Calculated properties

Sr₆MgAu (Amm2)
functional: DFT (r2SCAN)
average volume per atom: 46 Å³/atom

AuGaBr₅ (C2/c)
functional: r2SCAN+rVV10
average volume per atom: 31 Å³/atom

ZrFePd₆ (P4/mmm)
functional: DFT (r2SCAN)
average volume per atom: 15 Å³/atom

Pd₅Cu₂Te (I4/mmm)
functional: DFT (r2SCAN)
average volume per atom: 15 Å³/atom

La₂Mg₃SiP₆ (Pnma)
functional: DFT (r2SCAN)
average volume per atom: 21 Å³/atom

SrCaPd4Sn2 (P-6m2)
functional: DFT (r2SCAN)
average volume per atom: 22 Å³/atom

Mg₃RuPd₂In₃ (P-62m)
functional: DFT (r2SCAN)
average volume per atom: 18 Å³/atom

Co₄B₃ (C2/c)
functional: DFT (r2SCAN)
average volume per atom: 8 Å³/atom